Simulation summary

According to r2SCAN+rVV10, Sn3C6Si [R3m, No. 160] has a formation energy of 0.96 eV/atom.